Simulation summary

Compound & Symmetry & System & Functional & Remark & Result \\
\hline
Mg2AgZn2Hg & C2/m & - & PBEsol & - & DOS within ~0.2 eV of EF 0.266 states/eV per atom \\
BaLaHf2O6 & P4/mmm & - & optPBE-vdW & - & DOS within ~0.2 eV of EF 0.540 states/eV per atom \\
Ni₂As & P4/nmm, #129 & in the Cu₂As lattice & r2SCAN+rVV10 & - & DOS within ~0.2 eV of EF 0.951 states/eV per atom \\
rock-salt InN & Fm3̄m, #225 & - & vdW-DF3-opt2 & - & DOS within ~0.2 eV of EF 0.048 states/eV per atom \\
YNi₃Cu₂ & P6/mmm, #191 & -0.75% (0001) biaxial strain & r2SCAN & - & DOS within ~0.2 eV of EF 0.642 states/eV per atom; E(ε) − E(0) 1.317 meV per atom; average in-plane stress (tensile positive) -2.156 GPa \\
Cu2HgSnSe2Te2 & Fmm2 & +1% uniaxial strain along [010] & optB88-vdW & - & DOS within ~0.2 eV of EF 0.141 states/eV per atom; E(ε) − E(0) 0.423 meV per atom; uniaxial tensile stress (negative in compression) 0.413 GPa \\
TiTaHfAl5 & P4/mmm & - & AM05 & - & DOS within ~0.2 eV of EF 0.398 states/eV per atom \\
ZrAlGa₂ & P4/mmm, #123 & in the ZrZnGa₂ lattice & LDA & - & DOS within ~0.2 eV of EF 0.446 states/eV per atom; Fermi velocity averaged over the Fermi surface 7.156 10⁵ m/s \\
MgRhCuGa & Pmmm, #47 & - & r2SCAN & - & DOS within ~0.2 eV of EF 0.439 states/eV per atom; Fermi velocity averaged over the Fermi surface 5.829 10⁵ m/s; ħω_p (directional average) 6.276 eV; product of resistivity and electron mean free path, averaged over directions 9.537 10⁻¹⁶ Ω m² \\
VRu₂Ga & Fm3̄m, #225 & - & SCAN & - & DOS within ~0.2 eV of EF 0.128 states/eV per atom \\
BaTaRuAs₂ & I4̄m2, #119 & - & SCAN & - & DOS within ~0.2 eV of EF 0.506 states/eV per atom \\
TaRhCo & P6₃/mmc, #194 & +1.5% (0001) biaxial strain & PBEsol & - & DOS within ~0.2 eV of EF 0.959 states/eV per atom; E(ε) − E(0) 10.69 meV per atom; average in-plane stress (tensile positive) 8.181 GPa \\
PtNi₂Cu₃ & P6̄m2, #187 & - & HSE06 & - & DOS within ~0.2 eV of EF 0.430 states/eV per atom; VRH shear modulus G 67.52 GPa; modulus of elasticity (Hill average) 179.6 GPa; second-order elastic constant C11 295.6 GPa; second-order elastic constant C12 138.2 GPa; second-order elastic constant C13 109.7 GPa \\
CaCd₂In & Fm3̄m, #225 & - & r2SCAN & - & DOS within ~0.2 eV of EF 0.338 states/eV per atom \\
PbGe₉ & R3m, #160 & - & r2SCAN & - & DOS within ~0.2 eV of EF 0.067 states/eV per atom \\
V₂Au & C2/m, #12 & uniaxial strain ε = -2.4% along [001] & MS0 & - & DOS within ~0.2 eV of EF 1.048 states/eV per atom; E(ε) − E(0) 3.964 meV per atom; uniaxial tensile stress (negative in compression) -2.923 GPa \\
LaCoBN & P4/nmm, #129 & - & PBEsol & doubtful: the average over energy may be far from the value at the Fermi level itself, and can even change the other way & DOS within ~0.2 eV of EF 0.289 states/eV per atom \\
Hf₄N & Pm3̄m, #221 & uniaxial strain ε = -0.75% along [001] & SCAN+rVV10 & - & DOS within ~0.2 eV of EF 0.813 states/eV per atom; E(ε) − E(0) 0.584 meV per atom; uniaxial tensile stress (negative in compression) -1.436 GPa \\
LaCuAl & P-62m & - & WC & - & DOS within ~0.2 eV of EF 0.650 states/eV per atom \\
Au3Zn & I4/mmm & - & vdW-DF3-opt2 & - & DOS within ~0.2 eV of EF 0.310 states/eV per atom; Fermi velocity averaged over the Fermi surface 11.32 10⁵ m/s \\
Pd₅Zn₂Cu & I4/mmm, #139 & in the Pd₅Au₂Cu lattice & HSE12 & doubtful & DOS within ~0.2 eV of EF 0.410 states/eV per atom \\
NbAu & Cmme & - & LDA & - & DOS within ~0.2 eV of EF 0.636 states/eV per atom; Fermi velocity averaged over the Fermi surface 5.176 10⁵ m/s; ħω_p (directional average) 6.221 eV; product of resistivity and electron mean free path, averaged over directions 8.715 10⁻¹⁶ Ω m² \\
C40 VSi2 & P6222 & +2% biaxial strain in the (11-20) plane, other dimensions held & LDA & - & DOS within ~0.2 eV of EF 0.614 states/eV per atom; E(ε) − E(0) 15.09 meV per atom; average in-plane stress (tensile positive) 9.389 GPa \\
VSe2 & R-3m & - & r2SCAN+D3(BJ) & - & DOS within ~0.2 eV of EF 0.540 states/eV per atom; Fermi velocity averaged over the Fermi surface 1.557 10⁵ m/s; spin polarization around the Fermi energy 83.80 %; maximum atom-resolved spin moment 1.316 μ_B \\